* B1 uranium monoantimonide(110) surface, 8.6 Å thick: PBEsol+SOC electron work function 3.81 eV
* Zr₃Se₄Te₂, V_{Se}⁰ defect (site 2 of 2) in a sheet, 27-atom supercell: GGA-PBEsol electron work function 4.80 eV
* WCr, (001) slab, slab thickness ca. 13 Å, Miller indices {110} referred to the underlying cubic lattice: HSE06 electron work function 4.96 eV
* ScPdAuAg(100) surface (I4̄m2), 4.0 Å thick: r2SCAN+D3(BJ) electron work function 4.39 eV
* MgNb2Ir3 (P4/mmm), (110) surface, 4.1 Å film: optB88-vdW electron work function 4.58 eV
* Ti5Rh4Pd (P4/mmm), (101) surface, 11.5 Å film: HSE06 electron work function 3.69 eV
* Zr₂TiSi₂(100) surface (P4/mbm), 10.2 Å thick: HSE06 electron work function 3.38 eV
* SrMgAu₅(100) surface (I4̄m2), 3.6 Å thick: GGA-PBEsol electron work function 4.82 eV
* YCo₂Zn(112̄0) surface (R3m), 6.0 Å thick: HISS (remark: doubtful) electron work function 3.73 eV
* Y₄Ga₂N, (001) slab, approximately 15 Å thick, indexed in the ordered unit cell, with In on the outermost Y sites: r²SCAN electron work function 3.56 eV
* Ca₂YAg(110) surface (P4mm), 10.3 Å thick: HSE06 electron work function 2.95 eV
* HfPd₄Au₄(001) surface (I4/mmm), 3.9 Å thick: GGA-PBEsol electron work function 5.00 eV
* Pd3Au8 (C2/m), (100) surface, 8.6 Å film: GGA-PBEsol electron work function 5.30 eV
* NiSi2, (311) film, about 15 Å thick: HSE06 electron work function 5.01 eV
* SrNi₂Ge(112̄0) surface (R3̄m), 8.2 Å thick: GGA-PBEsol electron work function 3.56 eV
* Mg₂Ir₃Zn₆(100) surface (C2/m), 8.6 Å thick: GGA-PBEsol electron work function 4.04 eV